YZnSn2 [P4/nmm] by PBEsol => energy of formation -0.53 eV/atom
trigonal In<sub>6</sub>N<sub>5</sub>As [P31m, no. 157] by MACE-MPA-0 (machine-learned potential) => energy of formation 0.05 eV/atom